Computed values

hydrogen-covered silicon (001)-2×1 surface containing nonrebonded SB steps, reaction SiHSiH3(g) + H* → SiH2(SiH3)* (insertion in a surface bond) at a surface Si atom at a step's edge, 4.73 nm² surface cell by r2SCAN+rVV10 -> length of the new Si-Si bond in the product 2.37 Å, length of the new Si-H bond in the product 1.50 Å